formula & case & theory & remark & interaction energy at a separation of 0.3 Å [eV] & interaction energy at a separation of 0.35 Å [eV] & interaction energy at a separation of 0.4 Å [eV] & interaction energy at a separation of 0.45 Å [eV] & interaction energy at a separation of 0.5 Å [eV] & interaction energy at a separation of 0.6 Å [eV] \\
\hline
an isolated pair of neutral Br and I atoms & lowest electronic state found, relative to the separate atoms & scalar-relativistic ωB97M-V & not checked against measurements & 10863.0 & 7415.1 & 5161.6 & 3648.4 & 2668.1 & 1536.5 \\